Calculated properties

r²SCAN+rVV10 predicts that Re4Xe3O10F14 (space group P-1) has an average Bader charge of Re of 3.22 e, an average Bader charge of Xe of 1.09 e, an average Bader charge of O of -0.73 e and an average Bader charge of F of -0.63 e.